Simulation summary

According to r2SCAN meta-GGA, orthorhombic Au2GaAl6 in Immm, no. 71 has an avg. Bader vol. (Au) of 39.3 Å^3, an avg. Bader vol. (Ga) of 31.4 Å^3 and an avg. Bader vol. (Al) of 8.8 Å^3.
According to r²SCAN+rVV10, monoclinic BaTeSe in C2, no. 5 has an avg. Bader vol. (Ba) of 28.6 Å^3, an avg. Bader vol. (Te) of 43.4 Å^3 and an avg. Bader vol. (Se) of 38.4 Å^3.
According to r2SCAN meta-GGA, triclinic RuAs4 in P-1, no. 2 has an avg. Bader vol. (Ru) of 17.1 Å^3 and an avg. Bader vol. (As) of 19.5 Å^3.
According to r²SCAN+U, cubic Ba2GdFeO6 in Fm-3m, no. 225 has an avg. Bader vol. (Ba) of 21.9 Å^3, an avg. Bader vol. (Gd) of 13.5 Å^3, an avg. Bader vol. (Fe) of 6.3 Å^3 and an avg. Bader vol. (O) of 12.8 Å^3.